According to GGA-PBEsol, a (11-20)-oriented surface of ordered In0.5Ga0.5N [R3m, No. 160] (10.1 Å film) has an electron affinity χ of 4.7 eV. At the r2SCAN meta-GGA level, SbSe3 [P4/mmm, No. 123] shows a density of electronic states g(E) within roughly 0.2 eV on either side of the Fermi level of 0.532 states/eV per atom. According to PBEsol+D3(BJ), a (110)-oriented surface of zinc-blende ZnSe (14.2 Å film) (remark: doubtful: it includes the strain energy of another functional's geometry) has a surface energy per unit area of 0.7 J m-2. When the (110) surface of ZnSe (F-43m) is measured, the surface energy is 0.6 J/m² ((110) face, fracture energy, fracture experiments). According to DFT-LDA, the point defect O_{i}⁰ in GaAlO3 [R-3, No. 148] (40-atom cell, from the pure elements) (remark: doubtful: it includes the strain energy of another functional's geometry) has a defect formation energy of 2.7 eV.